First-principles data

One impact of a neutral 15 eV He atom on bare (100) face of W (incident along the normal, on a line that passes 1.19 Å from W at the top and 1.11 Å from W 1.5 Å below the top, slab at 0 K) was studied in r²SCAN molecular dynamics (remark: not checked against measurements; one trajectory, not a mean), where its KE of reflected He equals 13.53 eV, its energy ratio E1/E0 of the scattered He projectile equals 90.2 %, its polar exit angle θf of scattered He, measured from the normal equals 43 ° and its scattering angle of reflected He relative to the incident direction equals 137 °.

Within CCSD(T)//ωB97X-D3(BJ), Br⁻ production by DEA to gas-phase AlBr₃(C₂H₄) with AlBr₂(C₂H₄) as the neutral fragment (remark: not checked against measurements) is found to have a thermodynamic threshold energy at 0 K of 0.46 eV.

The band of the C-H stretch of CH3 bonded to N (the higher in wavenumber of 2 such; 3 modes per cell) at the reacting site after the step O-H* + SiMe2(NMe2)2 → O-SiMe(NMe2)2* + CH4 on a-SiO₂ surface at a coverage of 4.1 OH/nm² (1.5 nm² cell) was studied in rev-vdW-DF2 (remark: not checked against measurements; one small patch, and a learned potential made the glass; the product may have lower forms), where its absolute IR intensity A per cell (E-field perpendicular to the surface) equals 17 km/mol.

the gas-phase oxidative addition Ru(C2H5)Cp(CO) + H2 → RuH2(C2H5)Cp(CO) was studied in transition-state theory with Eckart tunneling on ωB97M-V//ωB97X-D3(BJ) (remark: this method missed its lab check on rates; part of the path wasn't followed, so the barrier may be higher; a lower saddle may exist; one step's saddle wasn't found in DFT; may be far slower at low pressure), where its log10 of the ratio of reaction rate to collision rate at 100 °C in the high-pressure limit equals -9.9, its log10 of the ratio of reaction rate to collision rate at 200 °C in the high-pressure limit equals -8.1, its log10 of the ratio of reaction rate to collision rate at 300 °C in the high-pressure limit equals -6.9 and its log10 of the ratio of reaction rate to collision rate at 400 °C in the high-pressure limit equals -6.0.

Within DD-PBE0 on HSE06 geometries, Zn on In's site in InGaZnO4 (P2/m) (Ga and Zn ordered in rows, charge +1, spin 1, on the In site with 6 O at a mean 2.19 Å, about Cs symmetry, nucleus: Zn with 6 O at 2.05 to 2.24 Å, part of the defect, 2.09 Å from the atom with the most spin) (remark: the isotropic part lacks core polarization) is found to have a ⁶⁷Zn Fermi contact parameter a of -49.0 MHz and a ⁶⁷Zn anisotropic hyperfine constant b (A∥ = a + 2b) of -3.53 MHz.

Within HSE, wurtzite-structure ZnO containing 25 at.% lithium and 25 at.% gallium relative to total cations (stress-free, one quasi-random Zn24Li12Ga12O48 cell) (remark: not checked against measurements) is found to have a piezoelectrically stiffened longitudinal sound velocity along the c axis of 6.19 km/s.

One CH4 molecule in Si₄₄N₆₂H₂₆ supercell representing amorphous SiN:H with 20 at% H (at one cell's lowest site, centred 3.08 Å from the nearest atom of the undisturbed glass, closest contact H to H 2.53 Å) was studied in rev-vdW-DF2 on r²SCAN+rVV10 geometries (remark: not checked against measurements; the glass is a bond-switching model), where its gas insertion energy E_ins (w.r.t. the free gas, negative for binding) equals -0.41 eV.

Within rev-vdW-DF2, Ru(C2H4) adsorbed on Ru(0001) is found to have a minimum Ru-Ru bond length between adsorbate and surface of 2.37 Å, a shortest C-Ru distance (adsorbate C, surface Ru) of 2.17 Å, a Ru–C bond length in the adsorbate of 2.08 Å, a longest C-H bond length in the adsorbate of 1.14 Å and a d_C–C of the adsorbed species of 1.51 Å.

Within B2GP-PLYP-D3(BJ)//ωB97X-D3(BJ), dissociative electron ionisation of an isolated ReOCl₃ molecule giving neutral ReCl₃, O⁺ and 2 outgoing electrons (remark: not checked against measurements) is found to have a thermodynamic threshold energy at 0 K of 20.25 eV.

The Cu_Al + B_i defect complex in Al (Fm3̄m, cubic) (108-site supercell, 4.41 Å apart, sharing 1 host neighbour, B beside 6 Al) was studied in RPBE on rescaled r²SCAN geometries (remark: not checked against measurements; takes r2SCAN's k-mesh correction, which is too large for this functional; may not be converged with the k-mesh), where its pair binding energy (positive when binding is favorable) equals 0.027 eV.

Within transition-state theory on r²SCAN+rVV10, the reaction C2H5S* + H2 → EtSH + H* at a full inhibitor layer of ethanethiol (bound by EtSH → C2H5S* + ½ H2; 5.9 per nm²) on bare Mo(110) slab (1.54 nm² cell, gas at 10 Pa) (remark: this method missed its lab check on layers' densities and losses; a higher saddle may lie on the way; an unconfirmed saddle; the loss may only thin the layer; with estimated vibrations) is found to have a log10 of the site-normalized net reaction rate in s⁻¹ at 150 °C, with competing channels neglected of -11.3, a log10 of the site-normalized net reaction rate in s⁻¹ at 250 °C, with competing channels neglected of -7.6, a log10 of the site-normalized net reaction rate in s⁻¹ at 350 °C, with competing channels neglected of -5.3 and a log10 of the site-normalized net reaction rate in s⁻¹ at 450 °C, with competing channels neglected of -3.7.

B adatom overlayer on Rh(211) (1.07 nm² cell) was studied in optB88-vdW//rev-vdW-DF2, where its ΔEf per adsorbate at 0.9 nm^-2 vs. BH₃(g) and H₂(g), mean equals -1.91 eV.

one Ga atom replacing one Si atom 2.7 Å under the Si-terminated (011) face of IrSi (axes b < a < c) was studied in RPBE on rescaled rev-vdW-DF2 geometries (remark: the same calculation in rev-vdW-DF2 missed its lab check on pure metals), where its Ga-on-Si defect formation energy E_f (chemical potentials: gas-phase GaH₃ − 3/2 H₂ for Ga, elemental solid for Si) equals -0.33 eV and its solute segregation energy (zero at the corresponding site 4.5 Å deep, negative where this site is more stable) equals -0.11 eV.

a freestanding (111)-oriented ZrO₂ thin film 5 cation layers thick, cut from the ferroelectric orthorhombic Pca2_1 phase (polar axis c, 1×2 cell, with 3 × (F⁻ added on the positive face and O replaced by F on the negative face) per 92 Å² cell) was studied in one-shot HSE06 on r²SCAN+rVV10 orbitals and geometries (remark: this method missed its lab check; the k-mesh can miss a band edge), where its IE from the bulk valence band edge (P⁺ face) equals 7.85 eV and its IE from the bulk valence band edge (P⁻ face) equals 7.47 eV.

Within CCSD(T)//ωB97X-D3(BJ), RhH⁻ formation by electron attachment to gas-phase Rh(O)H with loss of a neutral oxygen atom (remark: not checked against measurements; some of this molecule's thresholds have a large triples correction; spin-contaminated) is found to have a thermodynamic threshold energy at 0 K of 2.88 eV.

Within r²SCAN, an In atom (bonded to 5 O; 2.70 Å from the defect) at interstitial H (charge -1; as a hydroxyl; nearest metals Ga at 2.3 Å, In at 2.7 Å, Ga at 2.9 Å, In at 2.9 Å and Ga at 2.9 Å) in amorphous oxide with a metal composition of In:Ga:Zn = 2:2:1 (remark: not checked against measurements; a learned potential made the glass; metals trap two of the electrons, and in HSE06 such forms are almost never as stable as charge +1; without the cell's charged background, about 0.2 eV higher per unit of positive charge; with the core hole its sign may differ) is found to have an In 1s binding energy shift without final-state effects, relative to the In average in the defect-free film of 0.41 eV and a defect-induced initial-state shift in the In 1s binding energy of the same atom of 0.38 eV.